| Crystal | Symmetry | Theory | Relative energy E_rel (reference: Pmmn ordering) [meV per atom] |
|---|---|---|---|
| Au₂SnBi | Cm, no. 8 | PBEsol | 7.442 |